Simulation summary

## Ni3PtCo3 (0001) [P63/m], d_slab = 10.2 Å
MACE-MPA-0 (machine-learned potential) results
surface energy: 1.97 J m⁻²

## MoW4Ta (10-10) [P-3m1], d_slab = 11.7 Å
DFT-PBEsol results
surface energy: 3.81 J m⁻²

## RuCo5Ni [R3m], (11-20) surface, 5.0 Å film
PET-OMat-S (machine-learned potential) results
surface energy: 2.41 J m⁻²

## NiMn5 (10-10) [P-62m], d_slab = 7.4 Å
MEAM (force field) results
surface energy: 1.60 J m⁻²

## Cu3YMg3 (0001) [P63/m], d_slab = 10.9 Å
r2SCAN+SOC results
surface energy: 1.12 J m⁻²

## GaScMg (10-10) [P63/mmc], d_slab = 16.4 Å
r2SCAN+SOC results
surface energy: 1.67 J m⁻²

## Ni2PtCo3 (100) [C2/m], d_slab = 11.4 Å
N12 results
remark: doubtful: it includes the strain energy of another functional's geometry
surface energy: 2.23 J m⁻²

## SnNiY (10-10) [P-62m], d_slab = 12.5 Å
PET-OMat-S (machine-learned potential) results
surface energy: 1.22 J m⁻²